Simulation summary

We ran r²SCAN shifted to the HSE06 gap on Ba4(HF2)(PF6)3F4 [P-1] and found that its direct absorption onset at α = 1 μm⁻¹ is 8.99 eV, its calculated absorption onset energy minus bandgap is 0.45 eV, its direct absorption onset at α = 10 μm⁻¹ is 10.70 eV, its linear absorption coefficient (direct transitions, 589 nm) is 0.00 per μm and its ideal solar conversion efficiency of a 0.5 micron thick PV cell without phonon-assisted absorption is 0.0 %. We ran r²SCAN with spin–orbit coupling on (H3O)2SiF6·2H2O [P21/c] and found that its Eg (r2SCAN+SOC) is 7.44 eV. When the manganese tantalum sulfide Mn3Ta2S8 [Pbam] is calculated with r²SCAN, the absolute value of the spin moment μS at the Ta site (SOC included) is 0.21 μB and the total spin magnetic moment with spin-orbit coupling is 9.00 μB per formula unit. We ran r²SCAN on the aluminum silicide Al12Si [Im-3] and found that its ε2^inter(0.5 eV) is 409, its ε2^inter(0.75 eV) is 231, its ε2^inter(1 eV) is 126, its ε2^inter(1.25 eV) is 65, its ε2^inter(1.5 eV) is 42 and its ε2^inter(2 eV) is 19.